First-principles data

Compound, Symmetry, Case, Method, Result
C54-titanium disilicide, -, "(110) surface, 8.2 Å film", DFT-PBE, "near-Fermi-level density of states (DOS, window half-width ≈ 0.2 eV) 0.559 states/eV per atom"
CoNi, R-3m, "(10-10) surface, 4.9 Å film", DFT-PBEsol, surface energy γ 2.8 J/m^2
CaGa₂Sb₂, #166, "(112̄0) surface, 4.4 Å film", DFT-PBE, average nearest-neighbor distance ⟨d_NN⟩ 2.682 angstrom; distance between the top and bottom atomic planes of the slab 2.667 angstrom; shortest interatomic contact 2.475 angstrom
GaAlAsSb, #160, "(112̄0) surface, 6.3 Å film", DFT (LDA), conduction band minimum below the vacuum level 5.0 eV